Computed values

compound, space group, case, method, result
NbW6Al, P4/mmm, +1.6% biaxial strain in the (001) plane, r2SCAN, strain normal to the (001) plane -1.669 %
ordered Hf0.5Zr0.5Mo2O8, "C2, #5", -1% biaxial strain in the (001) plane, PBEsol, onset of strong absorption (10 per μm) 3.337 eV; reflectance at 589 nm 19.89 %; refractive index at 589 nm 2.610; extinction coefficient at 589 nm 0.000; refractive index at 193 nm 2.149; extinction coefficient at 193 nm 1.205